Computed values

| Crystal | System | Theory | Remark | Result |
|---|---|---|---|---|
| a-In–Ga–Zn–O with cation ratio In:Ga:Zn = 1:1:2 | Ga atom (bonded to 4 O; 3.04 Å from the defect) at an O vacancy holding one H (charge -1; as H on metal; the missing O was bonded to 1 Ga and 2 Zn; nearest metals Zn at 1.6 Å, Ga at 1.7 Å, Zn at 2.1 Å, Zn at 3.2 Å and Ga at 3.3 Å) | DFT-r2SCAN | such values missed their lab check; a learned potential made the glass; it may ionize in a larger cell; metals trap two of the electrons, and in HSE06 such forms are almost never as stable as charge +1 | quadrupole coupling C_Q of ⁷¹Ga -16.0 MHz; field-gradient asymmetry η 0.52 |
| first transition state in the aqueous cleavage of the Si-F bond of Si(OH)3-F by water | 4 further explicit waters, in pure water, associative path; at this point: Si-O forms | B3LYP-D4/C-PCM | - | Si-F distance (bond to the leaving group) 1.647 Å; magnitude of the imaginary frequency 134 cm-1; Si-O distance (forming bond) 2.302 Å; angle between the forming bond and the bond to the leaving group 176 degrees |